{"formula": "Sr3Mg4Y", "sg": "P4/mmm", "case": "neutral Y vacancy, 32-atom cell, from the pure elements", "xc": "DFT-LDA", "remark": "doubtful: it includes the strain energy of another functional's geometry", "formation energy [eV]": 1.41}
{"formula": "triclinic VHf₄TaC₆", "sg": "#1", "case": "neutral vanadium on the Hf site (site 3 of 4), 36-atom cell, from the pure elements", "xc": "HSE06 hybrid DFT", "remark": "doubtful: it includes the strain energy of another functional's geometry", "formation energy [eV]": 1.98}